Simulation summary

With DFT (LDA), we obtain for β-silicon nitride (P = 4 GPa, initial space group P63/m) (remark: doubtful: it includes the strain energy of another functional's geometry) an enthalpy relative to the I-43d structure of -59.77 meV/atom.